crystal & case & functional & remark & result \\
\hline
BH$_{2}$OH* → BH$_{2}$* + OH* on Mo(321) & - & optB88-vdW//rev-vdW-DF2 & the same calculation in rev-vdW-DF2 missed its lab check & activation energy from the adsorbed reactant 0.30 eV; transition-state energy relative to the gas-phase reactant -1.66 eV \\
the reaction Mo((CH3)3CNH)(NH)* → Mo((CH3)3CNH)N* + H* on Mo/N-terminated β-Mo2N(001) & - & optB88-vdW//rev-vdW-DF2 & the same calculation in rev-vdW-DF2 missed its lab check & activation energy from the adsorbed reactant 1.25 eV \\
reaction Al(N(CH3)2)(Cp)* → Al(N(CH3)2)* + (Cp)* on Al-terminated Al3Ti(110) & - & optB88-vdW//rev-vdW-DF2 & the same calculation in rev-vdW-DF2 missed its lab check; the saddle has no imaginary mode on a rigid slab & activation energy from the adsorbed reactant 0.93 eV \\
dissociation of adsorbed SiH$_{3}$F into adsorbed SiH$_{2}$F and an adsorbed H atom on Si-terminated IrSi(011) (axes b < a < c) & - & r²SCAN+rVV10//rev-vdW-DF2 & the same calculation in rev-vdW-DF2 missed its lab check; it probably has a faster way to split; DFT didn't follow the whole path; the saddle is mainly another motion than the bond's breaking & activation energy from the adsorbed reactant 0.01 eV; transition-state energy relative to the gas-phase reactant -0.36 eV \\
CH$_{4}$* dissociation to CH$_{3}$* + H* on the CoSi$_{2}$(110) surface exposing both Co and Si & - & optB88-vdW//rev-vdW-DF2 & the same calculation in rev-vdW-DF2 missed its lab check & activation energy from the adsorbed reactant 1.03 eV; transition-state energy relative to the gas-phase reactant 0.85 eV \\
O-precovered Rh(211) (16.9 × 10¹⁴ O cm⁻²): O$_{2}$* → 2 O* & 1.07 nm² cell & optB88-vdW//rev-vdW-DF2 & the same calculation in rev-vdW-DF2 missed its lab check on clean surfaces' barriers; the surface itself rearranges; the layer rearranges into a higher form than its reference, and a lower one may exist; the layer has a lower arrangement that the search missed; may include a further rebuilding of the surface; the layer is metastable & activation energy from the adsorbed reactant 0.27 eV \\
Ti(CH$_{2}$)Cl$_{3}$* dissociation into TiCl$_{3}$* and CH$_{2}$* on the N/Ti-terminated TiN(100) surface & - & optB88-vdW//rev-vdW-DF2 & the same calculation in rev-vdW-DF2 missed its lab check; an earlier saddle may be higher & activation energy from the adsorbed reactant 2.04 eV \\
the reaction CHNH2* → CNH2* + H* on Ir(111) & - & optB88-vdW//rev-vdW-DF2 & the same calculation in rev-vdW-DF2 missed its lab check & activation energy from the adsorbed reactant 0.87 eV \\
splitting of chemisorbed SiFI$_{2}$ into adsorbed SiFI and an iodine adatom on Si-terminated WSi$_{2}$(112) with the tetragonal structure & - & rev-vdW-DF2 & this method missed its lab check; the surface itself rearranges & activation energy from the adsorbed reactant 0.02 eV \\
elementary step SiCl$_{4}$* + * → SiCl$_{3}$* + Cl* on NiSi$_{2}$(111) with Si termination & - & optB88-vdW//rev-vdW-DF2 & the same calculation in rev-vdW-DF2 missed its lab check & activation energy from the adsorbed reactant 0.62 eV; transition-state energy relative to the gas-phase reactant 0.10 eV \\
the reaction HCO* → CH* + O* on Ru(10-15) & - & r²SCAN+rVV10//rev-vdW-DF2 & the same calculation in rev-vdW-DF2 missed its lab check & activation energy from the adsorbed reactant 0.53 eV \\
CHCO* → CHC* + O* on Cu(111) & - & RPBE//rev-vdW-DF2 & - & activation energy from the adsorbed reactant 2.72 eV \\
the reaction SiH3CH2CHCH2* → SiH2CH2CHCH2* + H* on Co/Si-terminated CoSi(100) & - & optB88-vdW//rev-vdW-DF2 & the same calculation in rev-vdW-DF2 missed its lab check; the barrier may be too low, as DFT didn't follow the whole path; it probably has a faster way to split & activation energy from the adsorbed reactant 0.31 eV; transition-state energy relative to the gas-phase reactant -1.78 eV \\
reaction cyclo[CCHCH2CHCHCHCHCH]* → CHCHCHCHCHCH2CHC* on Al-terminated θ-CuAl2(001) & - & optB88-vdW//rev-vdW-DF2 & the same calculation in rev-vdW-DF2 missed its lab check & activation energy from the adsorbed reactant 1.15 eV \\
the reaction Ta(NH2)I3* → Ta(NH2)I2* + I* on N-terminated ε-TaN(10-11) & - & optB88-vdW//rev-vdW-DF2 & the same calculation in rev-vdW-DF2 missed its lab check; further bonds break past the saddle & activation energy from the adsorbed reactant 0.03 eV \\
cyclo[CH(SiI$_{3}$)CHCHCHCH](a) → cyclo[CH(SiI$_{2}$)CHCHCHCH](a) + I(a) step on a NbSi$_{2}$(10-12) slab with Si termination & - & r²SCAN+rVV10//rev-vdW-DF2 & the same calculation in rev-vdW-DF2 missed its lab check; the surface itself rearranges; the barrier may be too low, as DFT didn't follow the whole path & activation energy from the adsorbed reactant 0.75 eV; transition-state energy relative to the gas-phase reactant -0.98 eV \\
reaction Ni(acac)2* → Ni(acac)* + acac* on Al/Ni-terminated NiAl(110) precovered with 12.2 Al per nm² & 1.64 nm² cell, acac: acetylacetonate & r²SCAN+rVV10//rev-vdW-DF2 & the same calculation in rev-vdW-DF2 missed its lab check on clean surfaces' barriers; an adsorbed state may be short-lived; the barrier may be far too high, as the path may not begin at the reactant's lowest pose; the saddle has no imaginary mode on a rigid slab; the saddle is mainly another motion than the bond's breaking & activation energy from the adsorbed reactant 0.14 eV \\
reaction Ru(dmbd)* → Ru* + dmbd* on Al-terminated RuAl(100) & dmbd: 2,3-dimethylbutadiene & r²SCAN+rVV10//rev-vdW-DF2 & the same calculation in rev-vdW-DF2 missed its lab check; DFT didn't follow the whole path & activation energy from the adsorbed reactant 1.59 eV \\
SiH$_{3}$CH$_{3}$* → SiH$_{2}$CH$_{3}$* + H* on C49 TiSi$_{2}$(021) (Si-terminated, a < c < b setting) & - & r²SCAN+rVV10//rev-vdW-DF2 & the same calculation in rev-vdW-DF2 missed its lab check; DFT didn't follow the whole path; the top lies below the separated reactants or products & activation energy from the adsorbed reactant -0.04 eV; transition-state energy relative to the gas-phase reactant -0.37 eV \\
WO$_{2}$* → WO* + O* on W(110) & - & rev-vdW-DF2 & this method missed its lab check & activation energy from the adsorbed reactant 0.91 eV; transition-state energy relative to the gas-phase reactant -5.51 eV \\
the reaction SiHI3* → SiHI2* + I* on Si-terminated Mo3Si(110) & - & r²SCAN+rVV10//rev-vdW-DF2 & the same calculation in rev-vdW-DF2 missed its lab check; it probably has a faster way to split & activation energy from the adsorbed reactant 0.30 eV; transition-state energy relative to the gas-phase reactant -1.92 eV \\
cyclo[CH(SiH$_{3}$)CHCHCHCH]* → cyclo[CH(SiH$_{2}$)CHCHCHCH]* + H* on Si-terminated PtSi(011) (b < a < c) & - & optB88-vdW//rev-vdW-DF2 & the same calculation in rev-vdW-DF2 missed its lab check; DFT didn't follow the whole path & activation energy from the adsorbed reactant 0.55 eV; transition-state energy relative to the gas-phase reactant -1.48 eV \\
elementary step AlH$_{2}$Cl* + * → AlH$_{2}$* + Cl* on Al$_{3}$Ta(110) with Al termination & - & RPBE//rev-vdW-DF2 & - & activation energy from the adsorbed reactant 0.60 eV; transition-state energy relative to the gas-phase reactant -1.04 eV \\
splitting of chemisorbed SiIOH into adsorbed SiOH and an iodine adatom on Si-terminated MoSi$_{2}$(112) with the tetragonal structure & - & RPBE//rev-vdW-DF2 & - & activation energy from the adsorbed reactant 0.12 eV \\